Calculations on the band of the bend of CH bonded to two C and Hf (mixed with the C-C stretch of CH bonded to two C and Hf; the 2nd highest in wavenumber of 4 such; 6 modes per cell) at the reacting site after the step O-H* + Hf(MeCp)2Me(OMe) → O-Hf(MeCp)2Me* + MeOH on α-cristobalite SiO2(101) surface with 4.9 single silanol groups per nm² (1.6 nm² cell) with rev-vdW-DF2 (remark: not checked against measurements; the product may have lower forms) yield an infrared intensity (per cell, field normal to the surface) of 18 km/mol.